Simulation summary

Mo4TaTi [Cmmm], (010) slab, 19.1 Å slab
functional: hybrid DFT (HSE06)
theoretical electronic band gap: 0.00 eV